- gas-phase silylation reaction CuI + SiH4 → Cu(SiH3) + HI: transition-state theory with Eckart tunneling on r2SCAN-D4//ωB97X-D3(BJ) (remark: not checked against measurements) decadic logarithm of the reaction rate constant in cm³ per molecule per second at 100 °C in the high-pressure limit -21.6, decadic logarithm of the reaction rate constant in cm³ per molecule per second at 200 °C in the high-pressure limit -18.9, decadic logarithm of the reaction rate constant in cm³ per molecule per second at 300 °C in the high-pressure limit -17.0, decadic logarithm of the reaction rate constant in cm³ per molecule per second at 400 °C in the high-pressure limit -15.8
- gas-phase silylation reaction CuCl + SiHCl3 → Cu(SiCl3) + HCl: transition-state theory with Eckart tunneling on PBE0-D3(BJ)//ωB97X-D3(BJ) (remark: not checked against measurements) decadic logarithm of the reaction rate constant in cm³ per molecule per second at 100 °C in the high-pressure limit -23.9, decadic logarithm of the reaction rate constant in cm³ per molecule per second at 200 °C in the high-pressure limit -21.5, decadic logarithm of the reaction rate constant in cm³ per molecule per second at 300 °C in the high-pressure limit -20.0, decadic logarithm of the reaction rate constant in cm³ per molecule per second at 400 °C in the high-pressure limit -18.9
- gas-phase silylation reaction WF6 + Si2H6 → W(SiH3)F5 + SiH3F: transition-state theory with Eckart tunneling on ωB97M-V//ωB97X-D3(BJ) (remark: not checked against measurements) decadic logarithm of the reaction rate constant in cm³ per molecule per second at 100 °C in the high-pressure limit -41.9, decadic logarithm of the reaction rate constant in cm³ per molecule per second at 200 °C in the high-pressure limit -36.1, decadic logarithm of the reaction rate constant in cm³ per molecule per second at 300 °C in the high-pressure limit -32.3, decadic logarithm of the reaction rate constant in cm³ per molecule per second at 400 °C in the high-pressure limit -29.6
- gas-phase protolysis Rh(Me-amd)(CO)2 + CH3OH → Rh(CH3O)(CO)2 + HMe-amd, HMe-amd: N,N'-dimethylacetamidine, Me-amd: N,N'-dimethylacetamidinate: transition-state theory with Eckart tunneling on r2SCAN-D4//ωB97X-D3(BJ) (remark: the same calculation in ωB97M-V missed its lab check on rates; in ωB97M-V at 300 °C it's limited by the products' separation, so only an upper bound) decadic logarithm of the reaction rate constant in cm³ per molecule per second at 100 °C in the high-pressure limit -23.9, decadic logarithm of the reaction rate constant in cm³ per molecule per second at 200 °C in the high-pressure limit -20.3, decadic logarithm of the reaction rate constant in cm³ per molecule per second at 300 °C in the high-pressure limit -18.0, decadic logarithm of the reaction rate constant in cm³ per molecule per second at 400 °C in the high-pressure limit -16.6
- gas-phase reaction MoF6 + cyclo[CH2SiH2CH2SiH2] → Mo(CH2SiH2CH2SiH2F)F5, second reactant: a molecular model of a carbosilane ring of two Si; surface modeled: a low-k organosilicate: transition-state theory with Eckart tunneling on r2SCAN-D4//ωB97X-D3(BJ) (remark: not checked against measurements) decadic logarithm of the reaction rate constant in cm³ per molecule per second at 100 °C in the high-pressure limit -33.0, decadic logarithm of the reaction rate constant in cm³ per molecule per second at 200 °C in the high-pressure limit -29.2, decadic logarithm of the reaction rate constant in cm³ per molecule per second at 300 °C in the high-pressure limit -26.7, decadic logarithm of the reaction rate constant in cm³ per molecule per second at 400 °C in the high-pressure limit -24.9
- the gas-phase protolysis MoF6 + H2O2 → Mo(OOH)F5 + HF: transition-state theory with Eckart tunneling on PW6B95-D3(BJ)//ωB97X-D3(BJ) (remark: the same calculation in ωB97M-V missed its lab check on rates) decadic logarithm of the reaction rate constant in cm³ per molecule per second at 100 °C in the high-pressure limit -21.8, decadic logarithm of the reaction rate constant in cm³ per molecule per second at 200 °C in the high-pressure limit -20.1, decadic logarithm of the reaction rate constant in cm³ per molecule per second at 300 °C in the high-pressure limit -19.0, decadic logarithm of the reaction rate constant in cm³ per molecule per second at 400 °C in the high-pressure limit -18.2
- gas-phase reaction C6H5NH2 + cyclo[OSiH2OSiH2OSiH2OSiH2] → C6H5NHSiH2OSiH2OSiH2OSiH2OH, second reactant: a molecular model of a siloxane ring of four Si; surface modeled: silica: transition-state theory with Eckart tunneling on r2SCAN-D4//ωB97X-D3(BJ) (remark: not checked against measurements) decadic logarithm of the reaction rate constant in cm³ per molecule per second at 100 °C in the high-pressure limit -33.5, decadic logarithm of the reaction rate constant in cm³ per molecule per second at 200 °C in the high-pressure limit -29.8, decadic logarithm of the reaction rate constant in cm³ per molecule per second at 300 °C in the high-pressure limit -27.4, decadic logarithm of the reaction rate constant in cm³ per molecule per second at 400 °C in the high-pressure limit -25.6
- gas-phase reaction Al(C2H5)3 + CH3OH → Al(C2H5)2(CH3O) + C2H6: transition-state theory with Eckart tunneling on PW6B95-D3(BJ)//ωB97X-D3(BJ) (remark: the same calculation in ωB97M-V missed its lab check on rates; overstated, as the saddle lies below the reactants) decadic logarithm of the reaction rate constant in cm³ per molecule per second at 100 °C in the high-pressure limit -12.0, decadic logarithm of the reaction rate constant in cm³ per molecule per second at 200 °C in the high-pressure limit -12.5, decadic logarithm of the reaction rate constant in cm³ per molecule per second at 300 °C in the high-pressure limit -12.8, decadic logarithm of the reaction rate constant in cm³ per molecule per second at 400 °C in the high-pressure limit -13.0